Computed values

r2SCAN+rVV10 predicts that Fm-3m Ag (110)/Pnma MoO3 (100) (remark: this method failed a lab check: work of separation) has a work of separation of 0.800 J/m².